Computed values

Crystal; System; Method; Remark; Magnitude of the imaginary frequency with all other glass atoms fixed [1/cm]; Distance of the departing carbon atom from the attacked silicon atom [Å]; Si···O separation of the attacked centre and the guest molecule's O [Å]; Distance between the O of the molecule and the transferred H [Å]; Distance of the transferred hydrogen atom from the leaving carbon atom [Å]
Si₃₆N₂₂C₂₈H₅₄ model of a-SiCN:H at 39 at% H; reaction Si-C + H2O → Si-OH + H-C of one molecule with one Si-C bond, at one 1.89 Å bond picked for a low product, with the attacked Si bonded to 1 H, 1 N and 2 C, and the leaving C to 1 H and 3 Si at angles of 90°, 110° and 146° to the bond, at the transition state; r²SCAN+rVV10; the glass is a bond-switching model; 765; 2.16; 1.99; 1.34; 1.26